Simulation summary

According to EAM (force field), PdAg3 (Pm-3m) has a volume of 16.3 Å^3/atom.